BEEF-vdW gives an Ag atom occupying an Al lattice site (AgAl) (site 3 of 3) in Al₆Ru [Cmcm, No. 63] (1 in 24) a N(E) within ~0.4 eV of EF of 0.278 states/eV per atom.

LDA gives a neutral vacant In site (VIn) in Ba₂Ga₃In [Fmmm, No. 69] (24-atom cell) a N(E) within ~0.4 eV of EF of 0.648 states/eV per atom.

PBEsol gives a Cr atom occupying a Nb lattice site (CrNb) in C₂NbTa [P-6m2, No. 187] (1 in 8) a N(E) within ~0.4 eV of EF of 0.442 states/eV per atom, a spin polarization P close to the Fermi level of 2.22 % and a highest spin magnetic moment among all atomic sites of 0.308 Bohr magnetons.

TPSS predicts that MgNiP [P6₃/mmc, No. 194] has a N(E) within ~0.4 eV of EF of 0.473 states/eV per atom.

r2SCAN gives an O atom occupying a N lattice site (ON) (next to 4 Nb, 1 Ti and 1 Zr) in N₄NbTiZr₂ [P4mm, No. 99] (1 in 16) a N(E) within ~0.4 eV of EF of 0.392 states/eV per atom.

mBEEF gives Cs2NbClI5 [I4mm] a N(E) within ~0.4 eV of EF of 0.709 states/eV per atom.

r2SCAN+SOC gives In substituting for Si in Y2Cu3Si [Pmm2] (1 in 4) a N(E) within ~0.4 eV of EF of 0.543 states/eV per atom.

sX-LDA gives Al₂Ni₃PdZr₂ [P3m1, No. 156] a N(E) within ~0.4 eV of EF of 0.589 states/eV per atom.

TASK gives a neutral vacant Al site (VAl) (site 1 of 3) in Al₄PdPt₃Sr₂ [P-4m2, No. 115] (30-atom cell) a N(E) within ~0.4 eV of EF of 0.391 states/eV per atom.

r2SCAN+SOC gives a La atom occupying an Y lattice site (LaY) in Cu₂MgY [Fm-3m, No. 225] (1 in 8) a N(E) within ~0.4 eV of EF of 0.624 states/eV per atom.

r2SCAN+D4 gives a neutral Ag vacancy in Sr4Ag [Pm-3m] (35-atom cell) a N(E) within ~0.4 eV of EF of 1.031 states/eV per atom.

PBEsol predicts that a Zn atom occupying an Al lattice site (ZnAl) in Al₄CuRu₃ [P4/mmm, No. 123] (12.5% Zn) has a N(E) within ~0.4 eV of EF of 0.483 states/eV per atom.

HSE06 gives a Mn atom occupying an In lattice site (MnIn) (11-fold site) in In₃Ni₂ [P-3m1, No. 164] (1 in 18) (remark: doubtful: the average over energy may be far from the value at the Fermi level itself, and can even change the other way) a N(E) within ~0.4 eV of EF of 0.280 states/eV per atom.

r2SCAN gives a neutral vacant Y site (VY) (site 2 of 2) in SeTeY₂ [R3m, No. 160] (28-atom cell) a N(E) within ~0.4 eV of EF of 0.333 states/eV per atom.

r2SCAN gives Hf₂NbS₁₀Zr₂ [P3m1, No. 156] a N(E) within ~0.4 eV of EF of 0.202 states/eV per atom.

MGGAC predicts that V3Mn2Al2 [R-3m] (remark: doubtful) has a N(E) within ~0.4 eV of EF of 0.629 states/eV per atom, a spin polarization P close to the Fermi level of 31.06 % and a highest spin magnetic moment among all atomic sites of 3.106 Bohr magnetons.

HSE06 gives a neutral vacant Rh site (VRh) (site 1 of 4) in La₃Rh₈Sr [R3m, No. 160] (36-atom cell) a N(E) within ~0.4 eV of EF of 0.480 states/eV per atom.

HSE06 gives a B atom occupying a C lattice site (BC) in AlCMo₂ [R3m, No. 160] (25% B) a N(E) within ~0.4 eV of EF of 0.379 states/eV per atom.

HSE06 predicts that a neutral C interstitial (Cᵢ) in CGe₁₄Sn [P3m1, No. 156] (48-atom cell) has a N(E) within ~0.4 eV of EF of 0.050 states/eV per atom.

PBEsol gives a neutral Co-on-Pd antisite in Co3PdN [Pm-3m] (35-atom cell) a N(E) within ~0.4 eV of EF of 1.086 states/eV per atom, a spin polarization P close to the Fermi level of -59.70 %, a total spin moment per cell of 35.88 Bohr magnetons and a highest spin magnetic moment among all atomic sites of 1.999 Bohr magnetons.

PBEsol gives Pb substituting for Al in LaAg3Al2 [P6/mmm] (1 in 12) a N(E) within ~0.4 eV of EF of 0.582 states/eV per atom.

vdW-DF-cx gives CSi₅ [Cmc2₁, No. 36] a N(E) within ~0.4 eV of EF of 0.090 states/eV per atom.

PBEsol gives In substituting for Al in ReAl12 [Im-3] (2.08% In) a N(E) within ~0.4 eV of EF of 0.270 states/eV per atom.

r2SCAN predicts that BaIn₂Ir [R3m, No. 160] has a N(E) within ~0.4 eV of EF of 0.533 states/eV per atom.

LDA (VWN) predicts that scheelite-type uranium(IV) silicate (remark: doubtful) has a N(E) within ~0.4 eV of EF of 0.987 states/eV per atom and a spin polarization P close to the Fermi level of 97.96 %.

HSE03 gives a neutral Mg-on-Sr antisite defect (MgSr) in Mg₄SrZn [Pmma, No. 51] (48-atom cell) a N(E) within ~0.4 eV of EF of 0.426 states/eV per atom.

PBEsol gives a vanadium atom occupying a Cr lattice site in CrFe₃Ta₂ [R-3m, No. 166] (1 in 4) a N(E) within ~0.4 eV of EF of 1.265 states/eV per atom, a spin polarization P close to the Fermi level of -10.73 %, a total spin moment per cell of 5.583 Bohr magnetons and a highest spin magnetic moment among all atomic sites of 0.577 Bohr magnetons.

BLYP gives Ti3MoSi4 [Cmc21] a N(E) within ~0.4 eV of EF of 0.612 states/eV per atom.

optB88-vdW predicts that Ba₃O₉Sn₂Ta [P2/m, No. 10] (remark: doubtful: the average over energy may be far from the value at the Fermi level itself, and can even change the other way) has a N(E) within ~0.4 eV of EF of 0.112 states/eV per atom.

SOGGA gives a Hf atom occupying a W lattice site (HfW) in Ru₂W [C2/c, No. 15] (1 in 16) a N(E) within ~0.4 eV of EF of 0.804 states/eV per atom.

r2SCAN+D3(BJ)-ATM gives a neutral La-on-Pt antisite defect (LaPt) in LaP₂Pt₂Sr [P6₃/mmc, No. 194] (48-atom cell) a N(E) within ~0.4 eV of EF of 0.317 states/eV per atom.

HSE06 gives Zr3C2Si [P63/mmc] a N(E) within ~0.4 eV of EF of 0.250 states/eV per atom.